Q: What does rVV10 give for 3R-GaSe (uniaxial strain ∥ [1-100]: +2%)?
A: The energy relative to the unstrained cell is 2.381 meV/atom and the uniaxial stress, positive in tension is 1.482 GPa.

Task: estimate the vdW-DF3-opt1 result for In2PtRh (P4/mmm) (remark: doubtful).
Answer: mean Fermi velocity 6.187 10⁵ m/s

Q: What does r²SCAN give for ClIN2Sr4 (R-3m)?
A: The electron effective mass is 0.53 m_e.

Task: estimate the r²SCAN+SOC result for SeSn3Te2 (R32).
Answer: volume 30.6 Å³/atom